Task: estimate the a collision-limit estimate on CCSD(T)//PBE0-D3(BJ) with Lindemann falloff result for the gas-phase reaction SiH3OH → SiH2OH + H (remark: not checked against measurements).
Answer: upper-limit log10 k (k in s⁻¹) at 300 °C with 100 Pa of N2 as bath gas -19.6

Task: estimate the a collision-limit estimate on PBE0-D3(BJ) with Lindemann falloff result for the gas-phase reaction AlH2F → AlH2 + F (remark: not checked against measurements).
Answer: upper-limit log10 k (k in s⁻¹) at 300 °C with 100 Pa of N2 as bath gas -44.4

Q: What does a collision-limit estimate on ωB97M-V//PBE0-D3(BJ) with Lindemann falloff give for the gas-phase reaction AlBrCl2 → AlBrCl + Cl (remark: not checked against measurements)?
A: The upper-limit log10 k (k in s⁻¹) at 300 °C with 100 Pa of N2 as bath gas is -30.0.

Task: estimate the a collision-limit estimate on r2SCAN-D4//PBE0-D3(BJ) with Lindemann falloff result for the gas-phase reaction SiI2(CH3)2 → SiI(CH3)2 + I (remark: not checked against measurements).
Answer: upper-limit log10 k (k in s⁻¹) at 300 °C with 100 Pa of N2 as bath gas -10.4

Q: What does a collision-limit estimate on ωB97M-V//PBE0-D3(BJ) with Lindemann falloff give for the gas-phase reaction Al(CH3O)Cl2 → Al(HCHO)Cl2 + H (remark: not checked against measurements)?
A: The upper-limit log10 k (k in s⁻¹) at 300 °C with 100 Pa of N2 as bath gas is -18.8.

Q: What does a collision-limit estimate on PBE0-D3(BJ) with Lindemann falloff give for the gas-phase reaction Al(N(CH3)2)Br2 → Al(N(CH3)2)Br + Br (remark: not checked against measurements)?
A: The upper-limit log10 k (k in s⁻¹) at 300 °C with 100 Pa of N2 as bath gas is -20.4.

Task: estimate the transition-state theory on ωB97M-V//PBE0-D3(BJ) with Lindemann falloff result for the gas-phase reaction Pt(CH2CHCH2)2 → Pt + CH2CHCH2CH2CHCH2 (remark: this method missed its lab check on main-group rates; the saddle lies below the separated products; unsure, as CCSD(T) disagrees; spin-orbit coupling is treated only roughly; a ground state's spin is unsure; the products need a change of spin).
Answer: upper-limit log10 k (k in s⁻¹) at 300 °C with 100 Pa of N2 as bath gas -12.6

Task: estimate the a collision-limit estimate on r2SCAN-D4//PBE0-D3(BJ) with Lindemann falloff result for the gas-phase reaction CH3CH(CH3)CH(CH3)CH3 → 2 CH3CHCH3 (remark: not checked against measurements).
Answer: upper-limit log10 k (k in s⁻¹) at 300 °C with 100 Pa of N2 as bath gas -6.5

Q: What does transition-state theory on ωB97M-V//PBE0-D3(BJ) with Lindemann falloff give for the gas-phase reaction Al(N(CH3)2)2(MeCp) → AlH(N(CH3)2)2 + cyclo[C(CH2)CHCHCHCH] (remark: this method missed its lab check on main-group rates; a bond opens before this saddle, over an unknown barrier)?
A: The upper-limit log10 k (k in s⁻¹) at 300 °C with 100 Pa of N2 as bath gas is -6.5.

Q: What does a collision-limit estimate on PBE0-D3(BJ) with Lindemann falloff give for the gas-phase reaction BHBr2 → BHBr + Br (remark: not checked against measurements)?
A: The upper-limit log10 k (k in s⁻¹) at 300 °C with 100 Pa of N2 as bath gas is -26.0.

Task: estimate the a collision-limit estimate on CCSD(T)//PBE0-D3(BJ) with Lindemann falloff result for the gas-phase reaction Zn(C2H5)Cl → ZnCl + C2H5 (remark: not checked against measurements).
Answer: upper-limit log10 k (k in s⁻¹) at 300 °C with 100 Pa of N2 as bath gas -9.6

Q: What does a collision-limit estimate on CCSD(T)//PBE0-D3(BJ) with Lindemann falloff give for the gas-phase reaction Rh(EtCp)(CO)2 → Rh(EtCp)(CO) + CO (remark: not checked against measurements; a ground state's spin is unsure)?
A: The upper-limit log10 k (k in s⁻¹) at 300 °C with 100 Pa of N2 as bath gas is -2.1.

Q: What does a collision-limit estimate on ωB97M-V//PBE0-D3(BJ) with Lindemann falloff give for the gas-phase reaction Nb(CH3)3Cl2 → Nb(CH3)3Cl + Cl (remark: not checked against measurements)?
A: The upper-limit log10 k (k in s⁻¹) at 300 °C with 100 Pa of N2 as bath gas is -14.7.

Q: What does a collision-limit estimate on ωB97M(2)//PBE0-D3(BJ) with Lindemann falloff give for the gas-phase reaction AlH2(acac) → AlH(acac) + H (acac: acetylacetonate) (remark: not checked against measurements)?
A: The upper-limit log10 k (k in s⁻¹) at 300 °C with 100 Pa of N2 as bath gas is -15.2.

Q: What does a collision-limit estimate on ωB97M-V//PBE0-D3(BJ) with Lindemann falloff give for the gas-phase reaction Pt(CH3)2(CO)2 → Pt(CH3)2(CO) + CO (remark: not checked against measurements)?
A: The upper-limit log10 k (k in s⁻¹) at 300 °C with 100 Pa of N2 as bath gas is 4.1.

Task: estimate the a collision-limit estimate on ωB97M(2)//PBE0-D3(BJ) with Lindemann falloff result for the gas-phase reaction CH3CH(CH3)CH(CH3)CH3 → CH3CH(CH3)CHCH3 + CH3 (remark: not checked against measurements).
Answer: upper-limit log10 k (k in s⁻¹) at 300 °C with 100 Pa of N2 as bath gas -13.6

Q: What does a collision-limit estimate on PBE0-D3(BJ) with Lindemann falloff give for the gas-phase reaction CH3CH2CCH → CH3CHCCH + H (remark: not checked against measurements)?
A: The upper-limit log10 k (k in s⁻¹) at 300 °C with 100 Pa of N2 as bath gas is -14.3.

Task: estimate the a collision-limit estimate on CCSD(T)//PBE0-D3(BJ) with Lindemann falloff result for the gas-phase reaction TaI5 → TaI4 + I (remark: not checked against measurements).
Answer: upper-limit log10 k (k in s⁻¹) at 300 °C with 100 Pa of N2 as bath gas -0.3

Task: estimate the a collision-limit estimate on ωB97M-V//PBE0-D3(BJ) with Lindemann falloff result for the gas-phase reaction Cu(P(CH3)3)Cp → Cu(P(CH3)3) + Cp (remark: not checked against measurements; unsure, as CCSD(T) disagrees).
Answer: upper-limit log10 k (k in s⁻¹) at 300 °C with 100 Pa of N2 as bath gas -12.3

Task: estimate the a collision-limit estimate on CCSD(T)//PBE0-D3(BJ) with Lindemann falloff result for the gas-phase reaction CH3CH2OH → CH2OH + CH3 (remark: not checked against measurements).
Answer: upper-limit log10 k (k in s⁻¹) at 300 °C with 100 Pa of N2 as bath gas -14.6

Q: What does a collision-limit estimate on ωB97M(2)//PBE0-D3(BJ) with Lindemann falloff give for the gas-phase reaction cyclo[C(CHCH2)CHCHCHCHCH] → cyclo[C(CHCH)CHCHCHCHCH] + H (remark: not checked against measurements)?
A: The upper-limit log10 k (k in s⁻¹) at 300 °C with 100 Pa of N2 as bath gas is -25.6.

Task: estimate the a collision-limit estimate on ωB97M-V//PBE0-D3(BJ) with Lindemann falloff result for the gas-phase reaction CH3CH2CH2N(CH3)CH3 → CH3CH2CH2 + N(CH3)2 (remark: not checked against measurements).
Answer: upper-limit log10 k (k in s⁻¹) at 300 °C with 100 Pa of N2 as bath gas -9.0

Task: estimate the a collision-limit estimate on ωB97M(2)//PBE0-D3(BJ) with Lindemann falloff result for the gas-phase reaction PtI2 → PtI + I (remark: not checked against measurements; spin-orbit coupling is treated only roughly; the program warned about an electronic state).
Answer: upper-limit log10 k (k in s⁻¹) at 300 °C with 100 Pa of N2 as bath gas -10.7

Task: estimate the a collision-limit estimate on ωB97M(2)//PBE0-D3(BJ) with Lindemann falloff result for the gas-phase reaction Ru(CH3)Cp(CO)2 → Ru(CH3)Cp(CO) + CO (remark: not checked against measurements).
Answer: upper-limit log10 k (k in s⁻¹) at 300 °C with 100 Pa of N2 as bath gas -0.7